Calculated properties

## SrAgZnAl2 in Imm2
PBEsol results
formation energy: -0.24 eV per atom

## MgBi4O8 in P-1, (001) biaxial strain, ε_∥ = +2%, ε_⊥ = 0
HSE06 results
mean distance to the nearest neighbour: 2.149 Å
shortest distance from O to its first shell of neighbours: 2.085 Å
longest distance from O to its first shell of neighbours: 2.412 Å

## NiAgCu2 in I-4m2
PBEsol results
calculated band gap: 0.00 eV

## Ba2ZrSnO6 in Fm-3m
HSE06 results
remark: doubtful: it includes the strain energy of another functional's geometry
formation energy: -2.91 eV per atom

## Zr3CuAu2Ga3Sn3 in P-1, -1% isotropic strain within the (010) plane
r2SCAN results
longest distance from Au to its first shell of neighbours: 3.100 Å
strain normal to the (010) plane: 1.129 %

## ScRuGa in Imma
r2SCAN+SOC results
volume: 16.4 Å³ per atom

## TaW2Cr in Imm2
r2SCAN results
lowest optical phonon at the zone centre (negative if imaginary): 153.4 cm⁻¹

## Hf3C2 in P-3m1
HSE06 results
volume: 14.9 Å³ per atom

## Li2RbPSe3S in Cm
r2SCAN results
hole mass (harmonic mean over directions): 1.225 m_e
highest zone-centre vibration of the computed cell: 520.4 cm⁻¹
energy of mixing from Li2RbPS4 and Li2RbPSe4 in the I-42m structure: 2.534 meV/atom

## B4AlN2As3 in R3m
r2SCAN results
remark: without LO-TO splitting
highest zone-center phonon: 1062 cm⁻¹

## Ba3SeTe2 in Immm
PBEsol results
remark: doubtful
electron effective mass: 0.38 electron masses

## HfPbSe3Te in P3m1
rVV10 results
density: 7.226 g/cm³
mean distance to the nearest neighbour: 2.832 Å
lattice constant a: 3.976 Å
lattice constant c: 12.59 Å
mean distance from the Pb site to its 6 nearest neighbours: 2.873 Å